First-principles data

Q: What does r2SCAN give for a Cl atom occupying a S lattice site (site 3 of 3) in Cd₅S₃Te₂ (Cm) (1 in 9)?
A: The substitutional energy is 0.63 eV.

Q: What does PBEsol give for a neutral Ta vacancy in Ti2Ta2Co (I4/mmm) (25-atom cell, from the pure elements)?
A: The formation enthalpy is 2.11 eV.

Q: What does TASK give for MgCd₃HgSeTe₄ (P1)?
A: The electron band mass is 0.16 m_0.

Q: What does r2SCAN give for the neutral In self-interstitial in In₃Ga₄AlN₈ (R3m) (48-atom cell, from the pure elements)?
A: The formation enthalpy is 5.32 eV.

Task: estimate the PET-MAD-S 1.6 (machine-learned potential) result for Sc₄Rh₂Ga (R-3m).
Answer: lowest zone-center optical phonon frequency (negative if imaginary) 86.39 1/cm

Q: What does SevenNet-0 (machine-learned potential) give for CrAlF₆ (R-3)?
A: The elastic stiffness coefficient c44 is 60.50 GPa, the Voigt-Reuss-Hill Poisson ratio ν_VRH is 0.068, the polycrystalline P-wave velocity is 5.515 km s⁻¹, the transverse elastic wave velocity in the polycrystal is 3.756 km s⁻¹ and the Debye temperature Θ_D from the average sound velocity is 527.9 K.

Q: What does LDA give for Cu₂STe (P4mm) (remark: doubtful: it includes the strain energy of another functional's geometry)?
A: The formation enthalpy is -0.15 eV/atom.

Q: What does BLYP+D3 give for Na₃LuCl₆ (R-3)?
A: The calculated lowest direct band-gap energy E_dir is 5.602 eV.